Task: estimate the DFT-r2SCAN result for orthorhombic Fe2Co3Ni (Cmmm).
Answer: G 98.1 GPa, modulus of elasticity 253 GPa, Poisson ratio 0.29, crystallographic density D_x 8.60 g/cm^3, inverse volume compressibility 202 GPa and elastic anisotropy index Aᵁ 1.6